First-principles data

PET-MAD-S 1.6 (machine-learned potential) gives Sc₄AsSbPBi in P2/m, No. 10 a VRH shear modulus G of 50.27 GPa, an E_Hill of 123.5 GPa, a highest zone-center phonon frequency of the computed cell of 277.6 cm-1, an enthalpy of mixing ΔH_mix from the P2/m end members Sc₄AsSb₂Bi and Sc₄AsP₂Bi of 75.02 meV atom⁻¹, a Hill-averaged Poisson ratio of 0.228 and a speed of sound (longitudinal, polycrystalline) of 5.065 km s⁻¹.

DFT-HSE06 gives PbTiCa₂O₆ in Fm-3m, No. 225 (remark: doubtful: it includes the strain energy of another functional's geometry) a formation energy from the elements of -2.3 eV atom⁻¹.

rSCAN gives PbTlTeI in R3m, No. 160 an average volume per atom of 39 A^3/atom.

PBEsol+SOC gives PtSc in Pm-3m, No. 221 (constrained to the ScNi lattice) a density of states within about 0.2 eV of the Fermi energy of 0.608 states/eV per atom and an average band velocity magnitude at E_F of 6.841 10⁵ m/s.